Calculated properties

Within HSE06, KBi3O4Cl2 in Amm2 is found to have a computed E$_{gap}$ of 3.6 eV. chalcopyrite LiAlTe$_{2}$ was studied in HSE06, where its computed E$_{gap}$ equals 3.1 eV.